Simulation summary

With one-shot HSE06 on r2SCAN+rVV10 orbitals and geometries, we obtain for a freestanding (101)-oriented tetragonal HfO₂ (P42/nmc) thin film with a thickness of 2 cation layers (hkl relative to a 3.6 Å × 3.6 Å × 5.2 Å cell, unpassivated) (remark: not checked against measurements) a surface energy per unit area (mean of both faces) of 1.14 J/m^2, an E_rel (reference: bulk monoclinic P21/c) of 950.9 meV per cation and an energy of the parent bulk crystal relative to the bulk monoclinic (P21/c) phase of 155.5 meV per cation.
Calculations on a free-standing (111) film of 5 cation layers cut from monoclinic (P21/c) Hf0.5Zr0.5O2 (Hf and Zr in alternate planes, with 1 × (O replaced by 2 Cl) on each face per 49 Å² cell) with one-shot HSE06 on r2SCAN+rVV10 orbitals and geometries (remark: not checked against measurements) yield a surface energy per unit area (mean of both faces, relative to the crystal and free HCl and H2O at 0 K) of 0.84 J/m^2, a relative energy (references: monoclinic P21/c bulk, free HCl and free H₂O, 0 K) of 257.3 meV per cation, a reaction energy ΔE_r of the pristine film with HCl, releasing H₂O, per O replaced by 2 Cl (negative if favourable) of -1.383 eV and an ionization energy shift with respect to the bare film (referenced to the bulk band edge, average of both faces) of 1.04 eV.
With PBEsol on r2SCAN+rVV10 geometries, we obtain for an antipolar o-ZrO₂ (010) film (Pbca, freestanding, 6 cation layers thick) (hkl relative to a 10.1 Å × 5.3 Å × 5.1 Å cell, unpassivated) (remark: not checked against measurements) a surface energy per unit area (mean of both faces) of 1.57 J/m^2, an E_rel (reference: bulk monoclinic P21/c) of 460.5 meV per cation, an energy of the parent bulk crystal relative to the bulk monoclinic (P21/c) phase of 41.0 meV per cation and an absolute difference in E_vac between the top and bottom surfaces of 0.00 eV.